{"formula": "unsupported (110) nanosheet comprising 4 cationic layers of orthorhombic Pbcn-Hf0.5Zr0.5O2", "case": "hkl relative to a 5.0 Å × 5.7 Å × 5.2 Å cell, alternating Hf and Zr cation planes, each surface covered with 3 H2O per 39 Å² cell", "xc": "one-shot HSE06 on r2SCAN+rVV10 orbitals and geometries", "remark": "not checked against measurements; it may have no barrier to the lower form; some molecules are loosely bound and turn easily; sensitive to the arrangement of H; only metastable; the k-mesh can miss a band edge", "electron affinity (EA) from the bulk conduction band minimum, higher-vacuum-level face [eV]": 1.79, "E_ea relative to the bulk conduction-band edge (face with the lower vacuum energy) [eV]": 1.23}